r²SCAN gives brownmillerite Sr2In2O5 (Ima2) an energy above hull of 46 meV/atom, a cohesive energy of 4.87 eV/atom and a density of 5.73 g/cm³.